Calculated properties

We ran GGA-PBE on antifluorite dimagnesium stannide and found that its magnetization M is 0.0 μ_B/atom.